With a mean-field microkinetic model on r2SCAN+rVV10//rev-vdW-DF2 (worse than guessing on published processes), we obtain for thermal AB-cycle ALD of NbSi2 (A = NbCl5, B = SiH2I2) on Si-terminated NbSi2(10-12) (doses: 10 Pa for 2 s then 100 Pa for 10 s, with 5 s purges) (remark: this model missed its lab check; some by-products' volatility is assumed; saturation is unsure, as dense layers rebuild the surface; no growth of NbSi2, with solid Nb3Cl8 favoured; that may be false, as this functional puts deposition too far uphill) a net areal density of Nb atoms added per cycle at 100 °C of 0.00 atoms/nm² and a net areal density of Si atoms added per cycle at 100 °C of 0.00 atoms/nm².